{"compound": "CuAsTe3(100)", "space_group": "No. 36", "system": "8.5 Å thick layer", "method": "DFT (LDA)", "electron affinity (EA) [eV]": 4.48}
{"compound": "Sc4RuCo(100)", "space_group": "No. 97", "system": "15.6 Å thick layer", "method": "DFT-HSE06", "calculated band-gap energy [eV]": 0.00}
{"compound": "GaAlNSb(010)", "space_group": "No. 9", "system": "11.2 Å thick layer", "method": "HISS+SOC", "calculated band-gap energy [eV]": 1.54}
{"compound": "MgPt5Al2(100)", "space_group": "No. 139", "system": "8.0 Å thick layer", "method": "DFT-PBEsol", "WF [eV]": 4.70}